DFT results

yttrium vanadium oxide (YV4O8) (space group P21/c); r2SCAN meta-GGA; formation energy -2.93 eV per atom
Sc-Ru-Sn compound ScRuSn2 (space group Pnma); r2SCAN meta-GGA; formation energy -0.46 eV per atom
chromium boride (Cr5B4) (space group P4/m); r2SCAN meta-GGA; formation energy -0.14 eV per atom
Nb-V-Cu compound Nb2V5Cu3 (space group Pmm2); r2SCAN meta-GGA; formation energy 0.01 eV per atom
lead iron oxide (Pb2Fe2O5) (space group Pbcn); r2SCAN meta-GGA; formation energy -1.40 eV per atom
CuTiTeO5 (space group C2/m); r²SCAN+rVV10; formation energy -1.84 eV per atom
barium scandium phosphide (BaScP2) (space group Cmme); r2SCAN meta-GGA; formation energy -1.16 eV per atom
barium zirconium phosphide (BaZrP2) (space group Pnma); r2SCAN meta-GGA; formation energy -1.37 eV per atom
platinum telluride (Pt3Te) (space group I4/mmm), non-spin-polarized; r²SCAN+rVV10; formation energy -0.11 eV per atom
zirconium tungsten nitride (ZrWN2) (space group P21/m); r2SCAN meta-GGA; formation energy -0.96 eV per atom
LaGa2P3 (space group Pm), no spin; r²SCAN+rVV10; formation energy -0.89 eV per atom
titanium tin antimonide (TiSn3Sb5) (space group Pm); r²SCAN+rVV10; formation energy -0.12 eV per atom
barium copper zirconium nitride (Ba2CuZrN3) (space group P21/c); r²SCAN+rVV10; formation energy -1.08 eV per atom
Hg2OS (space group P2); r²SCAN+rVV10; formation energy -0.50 eV per atom
Cu2SiO4 (space group I41/a); r2SCAN meta-GGA; formation energy -1.59 eV per atom
lead osmium oxide (Pb3Os2O8) (space group P2/m); HSE06 hybrid DFT; formation energy -0.91 eV per atom
zinc molybdenum oxide (ZnMo2O6) (space group P1); r2SCAN meta-GGA; formation energy -1.93 eV per atom
CrVO(PO4) (space group C2/c); r2SCAN meta-GGA; formation energy -2.45 eV per atom
lutetium nickel oxide (Lu2NiO5) (space group P-1); r²SCAN+U; formation energy -2.62 eV per atom
europium copper selenide (Eu3Cu2Se4) (space group Pnnm); r2SCAN meta-GGA; formation energy -1.50 eV per atom
Sc-Ag compound Sc2Ag (space group I4/mmm); r2SCAN meta-GGA; formation energy -0.16 eV per atom
Cu3ZnO4 (space group Pm); r2SCAN meta-GGA; formation energy -0.92 eV per atom
palladium indium selenide (PdIn2Se4) (space group C2/c); r²SCAN+rVV10; formation energy -0.54 eV per atom
h-BN-type ZnO (space group P63/mmc); r2SCAN meta-GGA; formation energy -1.58 eV per atom; vs experimental value: ZnO (wurtzite, P63mc): formation enthalpy -350 kJ/mol, or -1.81 eV/atom (300 K)